DFT results

LaYGeI₂ (R3m, no. 160), biaxial ε∥ = +2%, (0001) plane by PBE+D3(BJ) => lattice constant a 4.394 Å, lattice constant c 31.28 Å, density 5.279 g/cm³, mean distance to the nearest neighbour 3.079 Å, shortest distance from La to its first shell of neighbours 3.032 Å, longest distance from La to its first shell of neighbours 3.283 Å
MoSiC₂ (P-4m2, no. 115) by DFT (PBEsol) => density of states at the Fermi level 0.679 states/eV per atom, mean Fermi velocity 3.972 10⁵ m/s
Zr₄Al₂CN (P-3m1, no. 164), -1.5% uniaxial deformation along [11-20] by PET-OMat-S (machine-learned potential) => energy relative to the unstrained cell 2.464 meV/atom, uniaxial stress, positive in tension -3.135 GPa
ordered Ga₀.₅Al₀.₅N (P-6m2, no. 187) by GW (G0W0@PBEsol) => calculated smallest direct gap 2.898 eV
ordered MoS₀.₅SeTe₀.₅ (P3m1, no. 156), biaxial ε∥ = -0.75%, (0001) plane by rSCAN => calculated smallest direct gap 1.474 eV
La₂CdGeO₆ (P4/mmm, no. 123) by MACE-MPA-0 (machine-learned potential) => volume 13.4 Å³/atom
Zn₆SeS₂Te₃ (P31m, no. 157) by DFT (PBEsol) => volume 24.0 Å³/atom
Al3Ge2 (P4/mbm) by DFT (r2SCAN) (remark: doubtful) => density of states within about 0.2 eV of the Fermi level 0.394 states/eV per atom